With r²SCAN, we obtain for a 2D sheet of bismuth oxide iodide an E_vac − E_CBM of 4.7 eV.
Calculations on a sheet of Sn4Se3Te (+2.25% biaxial strain in its plane) with DFT-LDA yield an E_vac − E_CBM of 3.8 eV.
With r²SCAN, we obtain for a 2D sheet of ordered W0.5Mo0.5S1.5Se0.5 (uniaxial ΔL/L_0 = -2% along the in-plane direction orthogonal to a shortest lattice vector) (remark: doubtful) an E_vac − E_CBM of 4.3 eV.
With GGA-PBEsol, we obtain for a 2D sheet of zirconium disulfide an E_vac − E_CBM of 5.3 eV.
With DFT-LDA, we obtain for a 2D sheet of CdGe5O6 (remark: doubtful) an E_vac − E_CBM of 3.5 eV.
With DFT-LDA, we obtain for a 2D sheet of W2MoS6 an E_vac − E_CBM of 4.4 eV.
Calculations on a 2D sheet of ordered SnSe0.5Te0.5 (biaxial strain ε_∥ = +1%) with GGA-PBEsol yield an E_vac − E_CBM of 3.6 eV.
Calculations on a sheet of SnGeS4 (on the lattice of SnGeSe4) with r²SCAN yield an E_vac − E_CBM of 5.8 eV.